## reaction CuI(g) + SiHCl3(g) → Cu(SiCl3)(g) + HI(g)
ωB97X-D3(BJ) results
distance between the newly bonded Cu and Si atoms in the first product: 2.23 Å
Mayer bond order of the new Cu-Si bond in the first product: 1.04
Cu Hirshfeld charge (first product): 0.30 e
distance between the newly bonded H and I atoms in the second product: 1.61 Å
Mayer bond order of the new H-I bond in the second product: 0.99